crystal	symmetry	system	functional	result
Pt2Sn2S7Te	Cm	[001], [010] shear strain component = +5.4%	HSE	mean distance to the nearest neighbour 2.431 Å; shortest distance from Pt to its first shell of neighbours 2.360 Å; longest distance from Pt to its first shell of neighbours 2.641 Å
Ti2Nb2TaN5	P3m1	keeping the TaNb2V2N5 lattice	GGA-PBEsol	mean distance to the nearest neighbour 2.143 Å; mean distance from the Ti site to its 6 nearest neighbours 2.129 Å
ε-iron	-	[0001], [1-100] shear strain component = +2.25%	r²SCAN	mean distance to the nearest neighbour 2.356 Å; shortest distance from Fe to its first shell of neighbours 2.356 Å; longest distance from Fe to its first shell of neighbours 2.434 Å
InPdTiMg	P4mm	keeping the MgTiCuIn lattice	r²SCAN	mean distance to the nearest neighbour 2.765 Å; mean distance from the Pd site to its 12 nearest neighbours 2.822 Å